clean Ta(110), surface Ta atom (bonded to H and 10 Ta; level with the adsorbate-free surface's top heavy atom; one of 2 alike) beside reacted AlMe2(OiPr) (split into C5H12AlO (on Ta) and H (on Ta)), surface concentration Γ = 0.81 nm⁻²
functional: r2SCAN on r2SCAN+rVV10 geometries
remark: other products may be lower
net Bader charge of the tantalum atom in the ground state: 0.05 e
Bader charge on core-ionised Ta, counting the hole's positive charge: -0.65 e
range of initial-state Ta 4f7/2 core-level shifts among like atoms (max − min): 0.19 eV

orthorhombic TiSi2 in Cmcm, no. 63, vacancy-mediated Ta diffusion, replacing titanium, paired with a titanium vacancy, with a < c < b
functional: r2SCAN
QTAIM charge of Ta in the ground-state configuration: 0.98 e
local magnetic moment on Ta in the most stable configuration: 0 μB
defect relaxation volume in the ground state: -3.8 Å3
closest Ta-Si contact in the lowest-energy structure: 2.59 angstrom
closest Ta-Ti contact in the lowest-energy structure: 3.33 angstrom